- amorphous InGaZnO4, O atom (bonded to 2 In and 2 Zn; 2.80 Å from the defect) at interstitial H (charge -1; as H on metal; nearest metals Zn at 1.6 Å, Zn at 1.8 Å, Ga at 2.6 Å, Zn at 2.7 Å and In at 3.2 Å): r2SCAN (remark: not checked against measurements; a learned potential made the glass; usually not the lowest form at this charge; without the cell's charged background, about 0.2 eV higher per unit of positive charge; with the core hole its sign may differ) initial-state O 1s core-level binding energy shift relative to the O average in the defect-free film -0.32 eV, defect-induced initial-state shift in the O 1s binding energy of the same atom 0.02 eV